First-principles data

We ran HSE06 hybrid DFT on BeZn<sub>2</sub>Se<sub>2</sub>Te [P3m1] ((10-10) biaxial strain, ε = +2.25%) and found that its cell volume per atom is 23.6 Å3/atom. We ran HSE06+D3 on CS<sub>2</sub> [P4<sub>2</sub>/mnm] (at a pressure of 2 GPa) and found that its cell volume per atom is 23.4 Å3/atom. We ran DFT (PBEsol) on CdHfO3 [R3] (R3 order with 88% unlike pairs) and found that its cell volume per atom is 12.9 Å3/atom. When SiCl<sub>4</sub> [I-43m] (at a pressure of 1.5 GPa) is calculated with r2SCAN+D3(BJ), the cell volume per atom is 27.9 Å3/atom. When MgNi<sub>2</sub>O<sub>3</sub> [C2/m] is calculated with PET-OMat-S (machine-learned potential), the cell volume per atom is 9.5 Å3/atom. We ran OFR2 on Pd<sub>4</sub>SnSb [P4mm] and found that its cell volume per atom is 17.5 Å3/atom. We ran PET-OMAD-S (machine-learned potential) on RbAlSbH [P63mc] and found that its cell volume per atom is 26.6 Å3/atom. We ran BEEF-vdW on Ba<sub>4</sub>PtNi [C2/m] and found that its cell volume per atom is 45.7 Å3/atom. When Cs<sub>2</sub>PdH<sub>6</sub> [Fm-3m] is calculated with DFT-LDA, the cell volume per atom is 18.2 Å3/atom. When Fe<sub>2</sub>InTaO<sub>6</sub> [R3] is calculated with DFT (PBEsol), the cell volume per atom is 11.2 Å3/atom. When ZrPt<sub>2</sub>Se<sub>6</sub> [C2/m] ((001) biaxial strain, ε = +2.4%) is calculated with r2SCAN+D3(BJ), the cell volume per atom is 23.1 Å3/atom. We ran DFT (PBEsol) on V<sub>4</sub>CrCo<sub>3</sub> [P4/mmm] and found that its cell volume per atom is 11.7 Å3/atom. We ran r2SCAN meta-GGA on Sr<sub>2</sub>SnS<sub>3</sub> [C2/c] and found that its cell volume per atom is 26.8 Å3/atom. We ran AM05 on Au<sub>5</sub>In [P4/mmm] and found that its cell volume per atom is 18.1 Å3/atom. When Nb<sub>3</sub>S<sub>5</sub> [P1] is calculated with PET-MAD-S 1.6+D3(BJ) (machine-learned potential), the cell volume per atom is 18.1 Å3/atom. We ran DFT (PBEsol) on ordered Cd<sub>0.25</sub>Mg<sub>0.75</sub>Te [Pmm2] and found that its cell volume per atom is 33.6 Å3/atom.